Task: estimate the r²SCAN result for Mg2La2BiSbO in Cmcm, No. 63.
Answer: enthalpy of formation -1.45 eV atom⁻¹